Simulation summary

formula & symmetry & case & functional & remark & result \\
\hline
PtO & P4$_2$/mmc & (100) face, terminated by a half layer of PtO$_2$, with Pt beneath & DFT (r2SCAN) & - & surface relaxation Δz of the outer Pt atoms (relative to the slab center, outward positive) -0.16 Å; surface relaxation Δz of the outer O atoms (relative to the slab center, outward positive) -0.09 Å \\
skutterudite IrP3 & Im-3 & interstitial H & r2SCAN with HSE06 band edges & - & E(0/-1) - E$_{VBM}$ 0.01 eV; E$_{CBM}$ - E(0/-1) 0.71 eV \\
DyFe2Ge2 & #139 & (101) face, terminated by half a plane of Dy, with Fe beneath & DFT (r2SCAN) & - & surface relaxation Δz of the outer Dy atoms (relative to the slab center, outward positive) -0.35 Å \\
BaMg$_2$O$_3$ & Immm & - & DFT (r2SCAN) & - & Mg–O nearest-neighbor distance 2.02 Å; Ba–O nearest-neighbor distance 2.75 Å \\
AgAlTeSe & I212121 & Ag vacancy & hybrid DFT (HSE06) & - & E(0/-1) - E$_{VBM}$ 0.10 eV; E$_{CBM}$ - E(0/-1) 1.97 eV \\
ordered ZnSiAs$_{1.5}$P$_{0.5}$ & C2 & Zn vacancy defect & r2SCAN with HSE06 band edges & further charges may be stable & E(0/-1) - E$_{VBM}$ 0.12 eV; E$_{CBM}$ - E(0/-1) 1.67 eV; E(-1/-2) - E$_{VBM}$ 0.43 eV; E$_{CBM}$ - E(-1/-2) 1.36 eV \\
ZnInGaSe4 & I-4 & (001) surface, ending in half a plane of In over 2 Se, from the bulk band edges & r2SCAN+rVV10 & - & ionization potential 5.7 eV \\
4H-SiC & P63mc & Al on Si's site next to interstitial F & hybrid DFT (HSE06) & - & metastable E(0/-1) - E$_{VBM}$ 2.19 eV; metastable E$_{CBM}$ - E(0/-1) 0.95 eV; metastable E(-1/-2) - E$_{VBM}$ 1.09 eV; metastable E$_{CBM}$ - E(-1/-2) 2.05 eV \\
DyCuPb & P6$_3$mc & (10$\bar{1}$0) face, CuPb-terminated, with 2 Dy beneath & DFT (r2SCAN) & - & surface energy γ 1.4 J/m^2 \\
ordered BeSnAs$_{1.5}$P$_{0.5}$ & C2 & (11$\bar{1}$) face, As-terminated, with BeSn beneath, from the bulk band edges & DFT (r2SCAN) & - & ionization potential 5.1 eV \\
Ba$_2$PdP$_3$ & P2$_1$/c & (100) face, Ba-terminated, with 2 P beneath & r2SCAN+rVV10 & - & surface relaxation Δz of the outer Ba atoms (relative to the slab center, outward positive) -0.12 Å \\
2H-barium nickelate & - & substitutional C impurity at the O site, in the growth regime where the defect forms most readily & r2SCAN with HSE06 band edges & - & defect formation energy at mid-gap 5.12 eV \\